Computed values

At the binary-encounter-Bethe (BEB) theory on Hartree-Fock orbitals with an ωB97M-V threshold level, gaseous GaH3(NH3) (name: amminetrihydridogallium) (remark: not checked against measurements) shows a maximum total EI cross section of 7.52 Å² and an incident electron energy at maximum ionization cross section of 70 eV.
According to r2SCAN+rVV10, tris(acetylacetonato)ruthenium adsorbed on a full inhibitor layer of (dimethylamino)trimethylsilane (bound by SiMe3(NMe2) + H* → SiC3H9* + C2H7N; 2.8 per nm²) on amorphous SiO$_{2}$ with 4.1 OH/nm² (1.45 nm² cell) (remark: not checked against measurements; crowded by its periodic images; one patch of a glass that a learned potential made; the slab has a lower form) has a ΔE$_{ads}$ for the molecularly adsorbed state (negative = stable) of -0.86 eV.
According to r2SCAN + transition-state theory, H_i in a-InGaZnO$_{4}$ (quench rate 3 K/ps) (168-atom sample no. 2) (remark: a learned potential made the glass; not checked against measurements) has a proton/deuteron diffusivity ratio (100 °C) of 2.6, a proton/deuteron diffusivity ratio (200 °C) of 1.9, a proton/deuteron diffusivity ratio (300 °C) of 1.7 and a proton/deuteron diffusivity ratio (400 °C) of 1.5.
According to r2SCAN+rVV10, a freestanding (-111)-oriented monoclinic HfO$_{2}$ (P21/c) thin film with a thickness of 3 cation layers (with 4 H2O taken up on each face per 44 Å² cell) (remark: not checked against measurements) has a σ$_{surf}$ along the 6.69 Å cell vector (tension-positive convention) of 1.22 N/m, a diagonal component of the surface stress tensor perpendicular to the 6.69 Å lattice vector (tension taken as positive) of 1.59 N/m and a magnitude of the surface stress f$_{xy}$ (x along the 6.69 Å cell edge) of 0.01 N/m.
At the ωB97M-V//ωB97X-D3(BJ) level, the gas-phase dissociative electron attachment e⁻ + Sr(C5Me5)2 → Sr(C5Me5) + C5Me5⁻ (remark: not checked against measurements) shows a thermochemical threshold at 0 K of 2.20 eV.
At the r2SCAN+rVV10 level, the reaction GaMe3 → C3H8Ga* + H* (by C-H scission; GaMe3 = trimethylgallium) at a full inhibitor layer of (dimethylamino)trimethylsilane (bound by SiMe3(NMe2) → SiC5H14N* + ½ H2; 2.0 per nm²) on Mo(110) (clean surface) (1.54 nm² cell) (remark: other bonds change too; the inhibitors move aside, over an unknown barrier) shows a reacting C···H separation at the transition state of 1.49 Å, a reacting H···Mo separation at the transition state of 2.13 Å and a reacting C···Mo separation at the transition state of 2.20 Å.
At the a collision-limit estimate on PBE0-D3(BJ) level, the gas-phase reaction ZrEt(OMe)3 → Zr(OMe)3 + Et (remark: not checked against measurements) shows a maximum possible log10 k∞ at 200 °C, k∞ in s⁻¹ of -9.1, a maximum possible log10 k∞ at 300 °C, k∞ in s⁻¹ of -4.0 and a maximum possible log10 k∞ at 400 °C, k∞ in s⁻¹ of -0.5.
According to optB88-vdW//rev-vdW-DF2, adsorbed CN on the Al-terminated (001) surface of θ-CuAl$_{2}$ (1.46 nm² cell) (remark: not checked against measurements; the surface itself rearranges; lies above a mixture of thinner and denser layers in rev-vdW-DF2) has an integral formation energy per adsorbate at 5.5 nm⁻² coverage, vs. CH$_{4}$(g), NH$_{3}$(g) and H$_{2}$(g) of 2.07 eV and an integral formation energy per adsorbate at 8.2 nm⁻² coverage, vs. CH$_{4}$(g), NH$_{3}$(g) and H$_{2}$(g) of 2.18 eV.
According to r2SCAN+rVV10 on rev-vdW-DF2 geometries, an ordered monolayer of the phosphonic acid C12H27O3P (R-PO(OH)2 → RPO3H* + ½ H2, R = dodecyl) on bare Co(0001) (remark: not checked against measurements; a small difference, which magnifies errors) has a differential reaction energy per molecule from 3.17 to 3.81 molecules/nm² (negative = favorable) of -3.4 eV and a differential reaction energy per molecule from 3.81 to 4.76 molecules/nm² (negative = favorable) of -2.3 eV.
At the LAK + Boltzmann transport with a constant relaxation time level, AuTe2Cl in #63 (r2SCAN-optimized geometry with lattice parameters a < c < b) (remark: the same calculation in r2SCAN missed its lab check on Hall coefficients for a constant mean free path; without dispersion, so weakly bound layers or chains may lie too far apart; its Fermi surface is small, so slight doping could change this greatly; a component's sign depends on the scattering that is assumed; so anisotropic that a polycrystal's value can lie far from the mean; numerically unsure, as it hardly conducts in one direction) shows a normal Hall coefficient at 295 K (low field along a, negative for n-type conduction) of -332 ×10⁻¹⁰ m³/C, a weak-field ordinary Hall coefficient at 295 K with the magnetic field along the b axis of 361 ×10⁻¹⁰ m³/C, a low-field ordinary R$_{H}$ (295 K, H ∥ c) of 219 ×10⁻¹⁰ m³/C and a direction-averaged ordinary low-field Hall coefficient R$_{H}$ at 295 K (negative for electrons) of 82.6 ×10⁻¹⁰ m³/C.
At the rev-vdW-DF2//r2SCAN+rVV10 level, the reaction Mo(PhEt)2 → Mo(PhEt)* + PhEt (Mo(PhEt)2 = bis(ethylbenzene)molybdenum) on amorphous Al2O3 with 7.2 OH per nm² (2.22 nm² cell) (remark: not checked against measurements; one patch of a glass that a learned potential made; other bonds change too; the slab has a lower form) shows a reaction energy from the separated reactants to the adsorbed products of 0.92 eV, an overall energy change of reaction from isolated reactants to isolated products of 1.48 eV and a desorption energy of the gaseous by-product of 0.56 eV.
At the B3LYP-D4/C-PCM with no outer waters level, [Co(H$_{3}$SiO$_{4}$)$_{2}$(H$_{2}$O)$_{4}$] dissolved in water (octahedral, quartet, ligand bound by 2 O, protonated at O ×6; ligand, in any protonation state: silicate) shows a largest harmonic wavenumber of 3832 cm-1.
According to B2GP-PLYP-D3(BJ)//ωB97X-D3(BJ), the gas-phase dissociation P(NMe2)3 → P(NMe2)2 + NMe2 (remark: not checked against measurements) has a D_0 of 2.91 eV.
According to RPBE//rev-vdW-DF2, the reaction CH3CH(O)CH2N(CH2)CH2* → CH3CH(O)CH2NCH2* + CH2* on Ni-terminated δ-Ni2Si(100) (axes b < a < c) has a barrier height from the adsorbed reactant to the transition state of 1.37 eV.
According to CCSD(T)//ωB97X-D3(BJ), the gas-phase dissociative electron attachment e⁻ + GeH2Et → GeH2⁻ + C2H5 (remark: not checked against measurements) has a thermochemical threshold at 0 K of 0.95 eV.
According to r2SCAN + Landauer transport, N at the asymmetric 35.4° grain boundary (1 -4 1)/(-11 -4 5) (Σ27) in L12 Al3Sc (lowest arrangement found, 1.88 solute atoms per nm²) (remark: this method missed its lab check on pure metals' clean boundaries; the solute changed the boundary's structure; a lower structure may exist) has a RA_doped − RA_clean of 0.118 fΩ m², a Sharvin-corrected specific resistance of 1.88 fΩ m², a mean reflection coefficient for electrons arriving from the (1 -4 1) grain of 52.4 %, a mean reflection coefficient for electrons arriving from the (-11 -4 5) grain of 51.3 % and a conductance per area from the Landauer formula of 0.2750 ×10¹⁵ S/m².
According to transition-state theory on optB88-vdW//r2SCAN+rVV10, the reaction [C4H9S]* + Ru(EtCp)2 → EtCp* + [C4H9S]Ru(EtCp) (Ru(EtCp)2 = bis(ethylcyclopentadienyl)ruthenium) at a full inhibitor layer of butanethiol (bound by BuSH → C4H9S* + ½ H2; 6.1 per nm²), less one molecule per cell, on Cu(111) (clean surface) (1.48 nm² cell, gas at 10 Pa) (remark: not checked against measurements; a higher saddle may lie on the way; an inhibitor lifts off the surface, over an unknown barrier; an unconfirmed saddle; includes a rearrangement of the surface; the top may be a constrained point on the way into the layer; with estimated vibrations) has a log10 of the net rate per site in s⁻¹ at 150 °C, for this reaction in the absence of competing ones of -27.3, a log10 of the net rate per site in s⁻¹ at 250 °C, for this reaction in the absence of competing ones of -21.3 and a log10 of the net rate per site in s⁻¹ at 350 °C, for this reaction in the absence of competing ones of -17.2.
At the HSE06 ΔSCF level, an O atom (bonded to 1 Si at 1.68 Å, 1 Zr at 2.06 Å and 1 Hf at 2.26 Å; 2.1 Å from the defect's centre; 0.1 Å into the amorphous SiO2 from the interface) at an O vacancy (charge -1; spin moment 1 μB; 0.3 Å into the orthorhombic Hf0.5Zr0.5O2 from the interface) in a stack of o-phase Hf$_{0.5}$Zr$_{0.5}$O$_{2}$(100) on an amorphous SiO$_{2}$ layer (remark: atoms' shifts narrowly missed their lab check; one small model of the interface; the alloy is an ordered stand-in; the mean of any spin-split line; includes this model's interface dipole) shows a core-level O 1s binding-energy shift (relative to the mean line inside the orthorhombic Hf0.5Zr0.5O2 without the defect) of -0.19 eV.
At the DFT-LDA level, a stack of two antiparallel SnSe$_{2}$ monolayers slipping from the AbC AcB to the AbC BaC stacking sequence (under a vertical pressure of 8 GPa, sites lettered from the bottom, anions in capitals) (remark: not checked against measurements) shows a 2D elastic stiffness constant C$_{11}$ of the monolayer of 67.7 N/m and a 2D elastic stiffness constant C$_{12}$ of the monolayer of 17.0 N/m.
According to ωB97X-D3(BJ), gaseous Ge(SH)3⁻ (singlet, anion of: tris(sulfanyl)germanium) has a Hirshfeld charge of the germanium atom of -0.05 e and a sum of Hirshfeld atomic charges within each sulfanyl group of -0.31 e.
According to r2SCAN+rVV10, rutile TiO$_{2}$ with 6 Ti replaced by Sn in a supercell of 8 formula units (one quasi-random cell, stress-free, space group Cm, the ideal rutile cell's axes a ≤ b) (remark: this method missed its lab check; functionals disagree on whether it's polar; the cell is polar, so this may be a frozen ferroelectric's response; undoped rutile TiO2 comes out much too soft) has a wavenumber of the soft transverse optical phonon polarised along a of 52 cm-1, a frequency of the b-polarised soft phonon of 52 cm-1, a frequency of the c-polarised soft phonon of 386 cm-1, a soft-mode fraction of the ionic dielectric tensor component ε$_{ion}$,aa of 0.73, a soft-mode fraction of the ionic dielectric tensor component ε$_{ion}$,bb of 0.73 and a soft-mode share of the c-axis lattice permittivity of 0.81.
According to r2SCAN meta-GGA, a Zn atom (bonded to 3 O; to 4 O without the defect; 2.47 Å from the defect) at an O vacancy (charge +2; the missing O was bonded to 1 In and 3 Zn; nearest metals Zn at 2.0 Å, Zn at 2.2 Å, Zn at 2.5 Å, In at 2.6 Å and Zn at 3.4 Å) in a-InZnO (In:Zn = 1:1) (remark: such values missed their lab check; a learned potential made the glass) has a ⁶⁷Zn C_Q of 48.7 MHz and an asymmetry parameter of the nuclear quadrupole interaction of 0.60.
According to r2SCAN meta-GGA, the W$_{Hf}$ defect in HfZrO$_{4}$ in Pc (net spin 1 μB at charge -5 and 0 μB at charge -6) (remark: one charge is never the lowest (negative U); the same atoms are lower as another defect; an unsure charge correction; one charge would lose its carrier to a band; the carrier changes its orbital on the way; the host also self-traps holes; from an extrapolated curve; such barriers missed their lab check, and real ones can be far lower) has a non-radiative hole-capture barrier by Marcus theory, starting from charge state -6 of 2.38 eV.
According to HSE06 hybrid DFT, O vacancy in amorphous In–Ga–O with a cation ratio In:Ga of 2:1 (180-atom sample no. 6, Fermi level at the conduction band minimum, against ½O2) (remark: a learned potential made the glass; not checked against measurements; corrected for the glass's own relaxation) has a formation energy of the energetically most favourable site, charge +2 of 1.40 eV.
According to DFT-LDA, monoclinic P21/c Hf$_{0.5}$Zr$_{0.5}$O$_{2}$ with 3.12% cation-site Ca doping and 1.56% of O sites vacant for charge compensation (stress-free, one quasi-random Zr16Hf15CaO63 cell) (remark: not checked against measurements) has a one third of the trace of the optical dielectric tensor of 5.07.
At the HSE06 hybrid DFT level, the C$_{i}$ defect in β-Ga$_{2}$O$_{3}$ in C2/m (net spin 0 μB at charge 0 and 1 μB at charge -1, in a metastable form at charge 0) (remark: a lower electronic state was found; from an extrapolated curve; such values missed their lab check) shows a relaxation energy in charge state -1, from the equilibrium geometry of charge state 0 of 5.48 eV.
At the LAK ΔSCF on r2SCAN geometries level, an O atom (neighbours Ga at 1.85 Å (which has 4 O), Zn at 2.02 Å (4 O), Zn at 2.03 Å (4 O), Zn at 2.20 Å (4 O); 2.89 Å from the defect) at an O vacancy (charge 0; the missing O was bonded to 2 Ga and 1 Zn; nearest metals Ga at 1.5 Å, Ga at 1.6 Å, Zn at 2.0 Å, Zn at 2.7 Å and Zn at 3.6 Å) in a-GaZnO (Ga:Zn = 1:2) (remark: not checked against measurements; a learned potential made the glass) shows an O 1s core-level shift (CLS) from the mean O binding energy in the pristine film of 0.09 eV.
According to transition-state theory with Eckart tunneling on PBE0-D3(BJ)//ωB97X-D3(BJ), the gas-phase reaction CoCp(CO) + Si(OH)(NH2)3 → CoH(OSi(NH2)3)Cp(CO) (second reactant: a molecular model of a silanol on nitride; surface modeled: silicon nitride) (remark: not checked against measurements; needs a change of spin, so may be far slower) has a log10 of the HPL rate coefficient (cm³ molecule⁻¹ s⁻¹) on the singlet PES at 100 °C of -30.9, a log10 of the HPL rate coefficient (cm³ molecule⁻¹ s⁻¹) on the singlet PES at 200 °C of -28.0, a log10 of the HPL rate coefficient (cm³ molecule⁻¹ s⁻¹) on the singlet PES at 300 °C of -26.1 and a log10 of the HPL rate coefficient (cm³ molecule⁻¹ s⁻¹) on the singlet PES at 400 °C of -24.7.
According to DFT (PBEsol), cubic rocksalt (B1) Zn$_{0.67}$Mg$_{0.33}$O with 8.33% beryllium substitution on the cation sublattice (stress-free, one quasi-random Zn28Mg16Be4O48 cell) (remark: the same calculation in r2SCAN+rVV10 missed its lab check) has a total energy difference with respect to the wurtzite phase of 119.7 meV per formula unit.
At the RPBE level, a single Mo adatom on 3% biaxially tensile-strained Ir(111) (remark: the same calculation in r2SCAN+rVV10 missed its lab check on metal adatoms) shows an E$_{ad}$, free-atom reference (negative for exothermic adsorption) of -5.115 eV.
At the r2SCAN+rVV10 level, the ligand transfer F* + Ga(NMe2)3 → NMe2* + GaF(NMe2)2, which hands NMe2 to a top Zr atom (originally bonded to 5 F and 3 O) on fluorinated m-ZrO$_{2}$(-111), F areal density 18.0 × 10¹⁴ cm⁻² (1.33 nm² cell) (remark: the starting site has a lower form; the surface is metastable, as it has a lower form) shows a transition-state Bader charge of the reacting Zr atom of 2.69 e, a transition-state Bader charge of the reacting F atom of -0.75 e, a transition-state Bader charge of the reacting Ga atom of 1.71 e and a transition-state Bader charge of the reacting N atom of -1.22 e.
At the transition-state theory on HSE06-D3(BJ)//r2SCAN+rVV10 level, MoCl5 adsorbed on a full inhibitor layer of butylamine (bound by BuNH2 → C4H11N*; 1.7 per nm²), less one molecule per cell, on amorphous Si3N4 with 4.3 NH2 and 4.3 NH per nm² (1.16 nm² cell) (remark: not checked against measurements; a better pose may have been missed; one patch of a glass that a learned potential made; the slab has a lower form; with estimated vibrations) shows an E$_{a}$(molecular desorption, 400 °C) in the Arrhenius rate law of 1.85 eV, a log10[k$_{des}$,mol (s⁻¹)] at 250 °C of 1.3, a log10[k$_{des}$,mol (s⁻¹)] at 400 °C of 5.2 and a log10[k$_{des}$,mol (s⁻¹)] at 550 °C of 7.8.